crystal  symmetry  system  functional  surface formation energy [J/m²]
cubic Cl6PdTl2  Fm-3m, no. 225  (110) surface plane, 13.7 Å film  optB88-vdW  0.27